crystal & space group & system & functional & result \\
\hline
AlTaO4 & #12 & fluorine at the oxygen position, site 4i at 0.14 0 0.03 & r2SCAN with HSE06 band edges & unpaired electron number in the q = +1 state 0.00; unpaired electron number in the q = 0 state 1 \\
CaGe4O9 & C2 & Cr on Ge's site, site 4c at 0.22 0.29 0.32 & r2SCAN with HSE06 band edges & unpaired electron number in the q = +2 state 0.00; unpaired electron number in the q = +1 state 1; unpaired electron number in the q = 0 state 2; unpaired electron number in the q = -1 state 3 \\